Task: estimate the SevenNet-0 (machine-learned potential) result for In_Sb (site 3 of 3) in BiSb₃S₂Te₄ (Cm, monoclinic) (1/9 substitution) (remark: doubtful: it includes the strain energy of another functional's geometry).
Answer: ΔE_sub -0.8 eV

Q: What does PBEsol give for Al substituting for Ge (site 1 of 12) in Ge6Si (P1) (1 in 24) (remark: doubtful)?
A: The ΔE_sub is 0.4 eV.

Q: What does PBE give for Mn_Cr in Z-phase NbCrN (1/8 substitution) (remark: doubtful)?
A: The ΔE_sub is 0.2 eV.

Task: estimate the r2SCAN result for Al_Mg (3-fold site) in Mg₂AsI (P3m1, trigonal) (at a (0001) biaxial strain of -0.75% (ordered structure's axes), site fraction 1/18) (remark: doubtful).
Answer: ΔE_sub 1.3 eV

Task: estimate the PBEsol result for P_Se in B1 PbSe (1/16 substitution).
Answer: ΔE_sub 1.8 eV

Q: What does MACE-MPA-0 (machine-learned potential) give for N_C in LiC₆ (Cmmm, orthorhombic) (1/24 substitution)?
A: The ΔE_sub is 0.7 eV.

Q: What does r2SCAN+SOC give for Mo_Nb in ordered Ta₀.₅Nb₀.₅C (P6̄m2, hexagonal) (1/9 substitution) (remark: doubtful: it includes the strain energy of another functional's geometry)?
A: The ΔE_sub is 0.2 eV.

Task: estimate the PET-OMat-S (machine-learned potential) result for Sb substituting for Sn in Ag6InSn (P4/mmm) (under +3% of biaxial strain in the (001) plane, 1 in 4) (remark: doubtful: it relaxed to a cell whose proportions differ from the given one's by over 8%).
Answer: ΔE_sub 0.1 eV

Q: What does r2SCAN give for Cd_Ag in SrAgAs (P6₃/mmc, hexagonal) (1/8 substitution)?
A: The ΔE_sub is 0.9 eV.

Task: estimate the PBEsol result for S_N (site 1 of 2) in beta-Si₃N₄ (P6₃/m, hexagonal) (1/16 substitution) (remark: doubtful: it includes the strain energy of another functional's geometry).
Answer: ΔE_sub 5.5 eV

Q: What does PBEsol give for Rb_Ba in Ba₂SrSi₆ (P1̄, triclinic) (1/8 substitution)?
A: The ΔE_sub is 1.7 eV.

Task: estimate the PBE+D3 result for As_Se in ordered SnS₁.₅Se₀.₅ (Ima2, orthorhombic) (1/4 substitution) (remark: doubtful: it includes the strain energy of another functional's geometry).
Answer: ΔE_sub 1.5 eV

Q: What does PBEsol give for Al_Si (8-fold site) in ZrCuSi₂ (P4/nmm, tetragonal) (1/16 substitution)?
A: The ΔE_sub is 0.6 eV.

Q: What does LDA give for Sb_Mo (site 2 of 4) in ordered MoS₀.₂₅Te₁.₇₅ (P3m1, trigonal) (1/12 substitution) (remark: doubtful: it includes the strain energy of another functional's geometry)?
A: The ΔE_sub is 2.7 eV.

Q: What does LDA give for I_S in WS₂ (P6₃/mmc, hexagonal) (1/16 substitution) (remark: doubtful: it includes the strain energy of another functional's geometry)?
A: The ΔE_sub is 2.3 eV.

Q: What does SevenNet-0 (machine-learned potential) give for Cl_Se in ordered PbS₀.₅Se₀.₅ (R3̄m, rhombohedral) (1/7 substitution)?
A: The ΔE_sub is -0.9 eV.

Task: estimate the SCAN result for As substituting for S in Hg2STe (P-4m2) (under -0.5% of biaxial strain in the (001) plane, 1 in 8) (remark: doubtful: it includes the strain energy of another functional's geometry).
Answer: ΔE_sub 0.7 eV

Task: estimate the PBEsol result for P_S in CdAl₂S₄ (I4₁/amd, tetragonal) (1/16 substitution).
Answer: ΔE_sub 2.6 eV

Q: What does PET-OMat-S (machine-learned potential) give for Al_Si (site 1 of 5) in W₃GeSi₅ (Cm, monoclinic) (1/15 substitution)?
A: The ΔE_sub is 0.1 eV.

Q: What does LDA give for Zr_Ta in Ta₂NbN₃ (R32, rhombohedral) (1/8 substitution) (remark: doubtful)?
A: The ΔE_sub is -0.3 eV.

Task: estimate the LDA result for Al_Ge in ordered Ge₀.₅Si₀.₅O₂ (P4̄2₁m, tetragonal) (1/4 substitution).
Answer: ΔE_sub -2.2 eV

Q: What does PBEsol give for In_Ge in KAgGeF₆ (F4̄3m, cubic) (1/4 substitution) (remark: doubtful: it includes the strain energy of another functional's geometry)?
A: The ΔE_sub is 1.3 eV.

Q: What does LDA give for Ni substituting for Al (next to 1 As and 3 P) in Ga3Al2P3As2 (Cm) (1 in 6) (remark: doubtful: it includes the strain energy of another functional's geometry)?
A: The ΔE_sub is 2.4 eV.

Q: What does PBEsol give for Ga_Ge (4-fold site) in γ-Ge₃N₄ (Fd3̄m, cubic) (1/12 substitution) (remark: doubtful: it includes the strain energy of another functional's geometry)?
A: The ΔE_sub is 1.0 eV.